Computed values

1. gaseous ZrO(OH)⁺, singlet, cation of: hydroxooxozirconium: ωB97X-D3(BJ) harmonic vibrational frequency of mode 1 of 6 (ascending order) 239 cm-1, harmonic vibrational frequency of mode 2 of 6 (ascending order) 538 cm-1, harmonic vibrational frequency of mode 3 of 6 (ascending order) 612 cm-1, harmonic vibrational frequency of mode 4 of 6 (ascending order) 783 cm-1, harmonic vibrational frequency of mode 5 of 6 (ascending order) 1063 cm-1, harmonic vibrational frequency of mode 6 of 6 (ascending order) 3867 cm-1
2. α-cristobalite SiO2(101) with 4.9 single silanols per nm², band of the symmetric C-H stretch of CH3 bonded to N (2 modes per cell) at the reacting site after the step O-H* + SiMe2(NMe2)2 → O-SiMe2(NMe2)* + HNMe2, 1.6 nm² cell: GGA-PBEsol (remark: such values missed their lab check in r2SCAN+rVV10; the product may have lower forms) intensity-weighted average harmonic wavenumber 2912 cm-1
3. β-Si3N4(0001) covered with NH2 (6.0 nm⁻²) and NH (6.0 nm⁻²), band of the N-N stretch of NH2 bonded to N (mixed with the skeletal bend at Mo bonded to four F and two N; one mode per cell) at the reacting site after the step N-MoF5* + N2H4 → N-MoF4(NHNH2)* + HF (earlier: MoF6 binds at N-H and loses F as HF; one surface proton had also moved), lateral cell size 1.5 nm²: rev-vdW-DF2 (remark: such values missed their lab check in r2SCAN+rVV10; the product may have lower forms) harmonic frequency 1173 cm-1
4. otherwise H-terminated Si(110), band of the Si-H stretch of SiH bonded to Si (one mode per cell) at the reacting site after the step Si2H5* → SiH* + SiH4(g) (at two bonded surface atoms (Si-Si2H5 and Si-H)), lateral cell size 1.3 nm²: GGA-PBEsol (remark: the product may have lower forms) harmonic frequency 2011 cm-1
5. gaseous BCl3⁻, doublet, anion of: boron trichloride: ωB97X-D3(BJ) harmonic vibrational frequency of mode 1 of 6 (ascending order) 218 cm-1, harmonic vibrational frequency of mode 2 of 6 (ascending order) 218 cm-1, harmonic vibrational frequency of mode 3 of 6 (ascending order) 322 cm-1, harmonic vibrational frequency of mode 4 of 6 (ascending order) 515 cm-1, harmonic vibrational frequency of mode 5 of 6 (ascending order) 711 cm-1, harmonic vibrational frequency of mode 6 of 6 (ascending order) 712 cm-1
6. tungstenite (WS2) (P63/mmc), H_i, 2H polytype, at the measured lattice, charge 0, Cs symmetry, local vibrational mode: the 2nd highest of 4, a bend or wag of H across its bond to S: r²SCAN harmonic vibrational frequency 661 cm-1, harmonic LVM frequency ω after D-for-H substitution at the defect 480 cm-1, harmonic LVM frequency with S-34 replacing one S-32 atom located 1.43 Å from the defect's H atom 660 cm-1
7. wurtzite AlN, C_i, charge -2, Cs symmetry, local vibrational mode: the highest of 2: RPBE at r2SCAN's lattice harmonic vibrational frequency 1137 cm-1
8. beta-Ga2O3 (C2/m), C on O's site next to interstitial H, charge -1, at a 3-fold site of O, Cs symmetry, local vibrational mode: the 3rd highest of 4, a bend or wag of H across its bond to C: RPBE at r2SCAN's lattice harmonic vibrational frequency 864 cm-1
9. hydroxylated monoclinic HfO2(-111) slab carrying 2.3 bridging and 2.3 terminal OH groups per square nanometer, band of the rock of CH3 bonded to Si (mixed with the antisymmetric Si-C stretch of CH3 bonded to Si; the 2nd highest in wavenumber of 3 such; 2 modes per cell) at the reacting site after the step O-H* + SiMe3(NMe2) → O-SiMe3* + HNMe2, lateral cell size 1.3 nm²: rev-vdW-DF2 (remark: such values missed their lab check in r2SCAN+rVV10; the product may have lower forms) intensity-weighted average harmonic wavenumber 733 cm-1
10. gaseous InFCl2, name: dichlorofluoroindium: ωB97X-D3(BJ) harmonic vibrational frequency of mode 1 of 6 (ascending order) 88 cm-1, harmonic vibrational frequency of mode 2 of 6 (ascending order) 119 cm-1, harmonic vibrational frequency of mode 3 of 6 (ascending order) 121 cm-1, harmonic vibrational frequency of mode 4 of 6 (ascending order) 381 cm-1, harmonic vibrational frequency of mode 5 of 6 (ascending order) 423 cm-1, harmonic vibrational frequency of mode 6 of 6 (ascending order) 622 cm-1
11. bare Ge(001) slab with the (2×1) reconstruction, band of the twist of SiH2 bonded to Ge and Si (mixed with the rock of SiH3 bonded to Si; wag of SiH2 bonded to Ge and Si; one mode per cell) at the reacting site after the step Si2H6(g) → Si2H5* + H* (at neighbouring atoms of two dimers in one row (bare Ge and bare Ge)), lateral cell size 2.6 nm²: GGA-PBEsol (remark: the product may have lower forms) harmonic frequency 632 cm-1
12. hydroxylated bixbyite-type In2O3(111) (3.4 bridging OH nm⁻²), band of the Hf-O stretch of OH bonded to Hf and In (mixed with the In-O stretch of OH bonded to Hf and In; skeletal bend at In bonded to six O; one mode per cell) at the reacting site after the step O-H* + HfCl4 → O-HfCl3* + HCl, lateral cell size 1.8 nm²: GGA-PBEsol (remark: such values missed their lab check in r2SCAN+rVV10; the product may have lower forms) harmonic frequency 427 cm-1
13. h-BN (P63/mmc), vacancy of N next to interstitial H, at the measured lattice, charge -1, C1 but nearly Cs symmetry, local vibrational mode: the only one, mainly a stretch of B-H: RPBE harmonic vibrational frequency 2721 cm-1
14. clean Si0.25Ge0.75(001)-2×1, band of the antisymmetric Si-H stretch of SiH2 bonded to two Si (one mode per cell) at the reacting site after the step Si2H6(g) → Si2H5* + H* (at the two atoms of one dimer (bare Si and bare Si)), lateral cell size 2.5 nm²: rev-vdW-DF2 (remark: the product may have lower forms) harmonic frequency 2119 cm-1
15. theta-Al2O3, Vac_O–H_i center, charge -1, at a 3-fold site of O, Cs symmetry, local vibrational mode: the highest of 3, an asymmetric Al-H-Al stretch: RPBE at r2SCAN's lattice harmonic vibrational frequency 2107 cm-1
16. zincite (ZnO), Mg_Zn–H_i center, charge +1, Cs symmetry, local vibrational mode: the 6th highest of 7 found about its light atoms, in a phonon gap: r²SCAN (remark: its lab check passed, but had no case like this) harmonic vibrational frequency 313 cm-1, harmonic vibrational wavenumber after ²⁴Mg → ²⁶Mg substitution of the defect Mg atom 309 cm-1